Calculated properties

According to RPBE, the (311) facet of monoclinic Pd5B2 (C2/c) has a work function φ of 4.7 eV.